{"formula": "(0001)-oriented AlN with three-quarters of a monolayer of fluorine atoms, referenced to the topmost aluminum layer", "case": "surface Al atom (bonded to 3 N, and to Cl of the adsorbate; 1.9 Å below the adsorbate-free surface's top heavy atom) beside reacted SiH2Cl2 (split into ClH2Si (on Al and F) and Cl (on Al)), at a coverage of 1.00/nm²", "xc": "r2SCAN on r2SCAN+rVV10 geometries", "remark": "the slab has an unscreened polarization field; other products may be lower", "Bader atomic charge q(Al) in the electronic ground state [e]": 2.39, "Bader charge of Al with the core hole (hole charge included) [e]": 2.61}